Calculated properties

* KLi2VO4 (I-42m): DFT-PBEsol heat of formation -2.31 eV atom⁻¹
* CsRbIn₂O₂ (Cm): DFT (LDA) lowest zone-center optical phonon frequency (negative if imaginary) 54.57 cm-1
* LuRhAu2 (P4/mmm), on the lattice of ScRhAu2: DFT-PBEsol N(E) within ~0.2 eV of E_F 0.141 states/eV per atom
* SrMgC2O6 (R-3), -1% biaxial strain in the (0001) plane: r²SCAN+D3(BJ) lowest zone-center optical phonon frequency (negative if imaginary) 88.81 cm-1, average high-frequency dielectric constant 2.626, long-wavelength refractive index n_∞ averaged over polarisation directions 1.621, birefringence n_∥ − n_⊥ relative to the optic axis -0.161
* Hg₂Zn₃Se₄Te (R3m), pressure: 6 GPa: Stillinger-Weber (force field) V/N 24.0 A^3/atom
* WSe₂O (P4/mmm): DFT (r2SCAN) N(E) within ~0.4 eV of E_F 0.328 states/eV per atom, frequency of the highest optical mode at Γ in the computed cell 805.9 cm-1
* GaAl₃PAs₃ (Cm), constrained to the GaAl₃PSb₃ lattice: DFT-PBEsol lowest zone-center optical phonon frequency (negative if imaginary) 76.32 cm-1
* Al₂NP (P3m1), pressure: 2.5 GPa: r²SCANh V/N 14.6 A^3/atom
* LaZrPd₂Ge₂ (P-3m1), constrained to the LaZrNi₂Ge₂ lattice: DFT (r2SCAN) nearest-neighbor distance averaged over all atoms 2.609 angstrom, avg. NN distance at the Pd site (7 neighbors) 2.668 angstrom
* chalcopyrite MgSiSb₂: DFT-PBEsol V/N 30.0 A^3/atom
* Pb3SSeTe (P3m1): WC calculated lowest direct bandgap 0.198 eV
* Mg₂SnPbS₂Se₂ (Cm), +2% axial strain in the [001] direction: DFT (r2SCAN) lattice parameter a 13.80 angstrom, lattice parameter b 3.951 angstrom, unit-cell edge length c 6.927 angstrom, density 5.299 g/cc, nearest-neighbor distance averaged over all atoms 2.700 angstrom, minimum first-shell coordination distance d_min of Pb 2.940 angstrom
* LiCNS (R3m): PET-OMAD-S (machine-learned potential) V/N 20.2 A^3/atom
* Li₂ZnGeS₄ (I-42m), constrained to the Li₂ZnGeSe₄ lattice: DFT-PBEsol lowest zone-center optical phonon frequency (negative if imaginary) 104.9 cm-1, average high-frequency dielectric constant 5.011, long-wavelength refractive index n_∞ averaged over polarisation directions 2.239, birefringence n_∥ − n_⊥ relative to the optic axis -0.200
* WMo₃Se₄Te₄ (P3m1), [1-100]–[11-20] shear strain: +1.12%: SevenNet-l3i5+D3(BJ) (machine-learned potential) strain energy E_s 0.247 meV per atom, shear stress component 0.322 GPa
* Na₃PSe₃S (R3m): PBEsol+SOC direction-averaged hole mass m_h (harmonic mean) 0.752 mₑ